Calculated properties

At the DFT (r2SCAN) level, an O atom (bonded to 2 In and 2 Zn at 1.90 to 2.38 Å) in amorphous InGaZnO4 quenched at 270 K/ps (sample 1, generated by quenching, no defect introduced) (remark: such values missed their lab check; a learned potential made the glass) shows an oxygen-17 quadrupolar coupling C_Q of 3.26 MHz and an asymmetry parameter η of the electric field gradient tensor of 0.88.

At the DFT (r2SCAN) level, an O atom (bonded to 2 In, 1 Ga and 1 Zn at 1.94 to 2.22 Å) in amorphous In-Ga-Zn oxide (In:Ga:Zn = 2:2:1) (defect-free, quenched sample 8) (remark: such values missed their lab check; a learned potential made the glass) shows an oxygen-17 quadrupolar coupling C_Q of 1.29 MHz and an asymmetry parameter η of the electric field gradient tensor of 0.78.